{"compound": "monoclinic hafnium oxide", "space_group": "P2₁/c", "system": "pair made of hydrogen at an interstitial site and substitutional nitrogen on the oxygen site, charge 0, at a 3-fold site of O, C1 symmetry, atom: the defect's H, with 1 N and 2 Hf as neighbours", "method": "r²SCAN", "single-atom (Einstein) wavenumber (stiffest axis, with all other atoms held) [cm-1]": 3282, "single-atom (Einstein) wavenumber (middle axis, with all other atoms held) [cm-1]": 878, "single-atom (Einstein) wavenumber (softest axis, with all other atoms held) [cm-1]": 667}
{"compound": "α-quartz silica", "space_group": "P3₂21", "system": "pair made of substitutional nitrogen on the oxygen site and substitutional magnesium on the silicon site, charge -1, C1 symmetry, atom: the defect's N, with 1 Si and 1 Mg as neighbours", "method": "r²SCAN", "single-atom (Einstein) wavenumber (stiffest axis, with all other atoms held) [cm-1]": 734, "single-atom (Einstein) wavenumber (middle axis, with all other atoms held) [cm-1]": 285, "single-atom (Einstein) wavenumber (softest axis, with all other atoms held) [cm-1]": 250}